Simulation summary

| crystal | system | theory | remark | result |
|---|---|---|---|---|
| hydrogen interstitial (H_i) in a-In-Sn-Zn-O with In:Sn:Zn = 3:1:2 | sample #6 (145 atoms), Fermi level at the CBM, relative to ½H2 | HISS | a learned potential made the glass; not checked against measurements | minimum formation energy among the sites for charge +1 -0.97 eV; formation energy at the energetically preferred site for net charge -1, taking only the hydride form for the -1 state 0.57 eV |
| V_Si near the SiO2/Si0.5Ge0.5(001) interface (Si0.5Ge0.5 strain-relaxed) | 3.3 Å into Si0.5Ge0.5 from interface no. 2, site having 2 Ge and 2 Si atoms as bonding partners | HSE06 hybrid DFT | one site in one model; this method missed its lab check | A_iso(29Si) of the atom with the highest spin population, q = +1 -341.3 MHz |
| non-crystalline sp² BN | reaction B-N + H2S → B-SH + H-N of one molecule with one B-N bond, in the absence of the molecule, at one typical unreacted 1.42 Å bond, where the B to be attacked has 3 N ligands and the leaving N binds 3 B at 102° and 115° to that bond | r2SCAN+rVV10 | the glass is a bond-switching model | Bader charge on the attacked B atom 2.28 e; QTAIM charge of the leaving N atom -2.28 e |
| fragmentation of surface-bound Ni(CH3CH(CH3)NC(CH3)NC(CH3)CH3) into adsorbed atomic nickel and adsorbed CH3CH(CH3)NC(CH3)NC(CH3)CH3 on the aluminum-terminated Ni2Al3(10-11) facet | - | r2SCAN+rVV10//rev-vdW-DF2 | the same calculation in rev-vdW-DF2 missed its lab check; the barrier may be far too high, as the top wasn't joined to the reactant; no saddle, as the path falls straight to the products | maximum energy along the proposed reaction path, relative to the adsorbed reactant 0.33 eV |